DFT results

formula  case  method  remark  mean bulk cation–anion polar displacement along the out-of-plane direction [Å]
wurtzite-type Ga₀.₆₇Sc₀.₃₃N(0001) capacitor with Zr-terminated ZrN(111) electrodes at zero bias  monodomain film with 8 cation planes, chemically ordered with the minority cation in zigzag chains, lattice mismatch taken up by straining the rocksalt ZrN  r2SCAN+rVV10  not checked against measurements  0.58
a shorted capacitor of tetragonal (P4mm) PbZr0.5Ti0.5O3 (001) between Cu(001) electrodes  16 cation planes thick, ending in (Zr,Ti)O2 below and PbO above, ordered alloy, fcc Cu strained to fit the film, single domain, polarized away from the top interface  r2SCAN+rVV10  not checked against measurements  0.42
a shorted capacitor of wurtzite Al0.67Sc0.33N (0001) between Ti-ended TiN(111) electrodes  8 cation planes thick, ordered alloy with zigzag chains of the rarer cation, rock-salt TiN strained to fit the film, abrupt single-domain model, with Sc in place of all the outermost cations at its top interface, polarized away from the top interface  r2SCAN+rVV10  not checked against measurements  0.50
Rh(001)/P4mm-PbZr₀.₅Ti₀.₅O₃(001)/Rh(001) junction in short circuit  N = 17 cation layers, PbO terminating layer, chemically ordered alloy, fcc Rh in-plane strained to the film, one domain  r2SCAN+rVV10  not checked against measurements  0.42